Calculations on a nitrogen–nitrogen defect pair (N$_{\mathrm{O}}$–N$_{\mathrm{O}}$) in zinc monoxide (charge -1, spin 1/2, about Cs symmetry, nucleus: Zn with 1 N at 1.94 Å and 3 O at 1.99 to 2.02 Å, 1.94 Å from the atom with the most spin, mean of 2 alike) with PBEsol on HSE06 geometries yield a ⁶⁷Zn electric quadrupole coupling e²qQ/h of -14.9 MHz and a ∫(ρ↑ − ρ↓) dV over the atom's Voronoi cell of 0.026 electrons.